| Compound | Symmetry | Method | Result |
|---|---|---|---|
| Sr2ZnSn3 | #194 | PBEsol + SOC | a-axis resistivity at 300 K 74 uOhm cm; c-axis resistivity at 300 K 130 uOhm cm |
| Sr2PdAuAs2 | #187 | PBEsol + SOC | a-axis resistivity at 300 K 13 uOhm cm; c-axis resistivity at 300 K 1500 uOhm cm |
| Fe2NiPt3 | #65 | PBEsol | a-axis resistivity at 300 K 4.5 uOhm cm; b-axis resistivity at 300 K 4.8 uOhm cm; c-axis resistivity at 300 K 5.5 uOhm cm |
| SrLaAg2Ge2 | #164 | r²SCAN | a-axis resistivity at 300 K 40 uOhm cm; c-axis resistivity at 300 K 300 uOhm cm |
| FeB-type hafnium monosilicide | #62 | r²SCAN | a-axis resistivity at 300 K 18 uOhm cm; b-axis resistivity at 300 K 17 uOhm cm; c-axis resistivity at 300 K 18 uOhm cm |
| BaPt2Al5 | Immm | PBEsol + SOC | a-axis resistivity at 300 K 14 uOhm cm; b-axis resistivity at 300 K 30 uOhm cm; c-axis resistivity at 300 K 24 uOhm cm |
| Hf3Cu4Ge2 | #189 | PBEsol + SOC | a-axis resistivity at 300 K 64 uOhm cm; c-axis resistivity at 300 K 68 uOhm cm |
| Y3Mg3Pt2Cu | #189 | r²SCAN | a-axis resistivity at 300 K 57 uOhm cm; c-axis resistivity at 300 K 21 uOhm cm |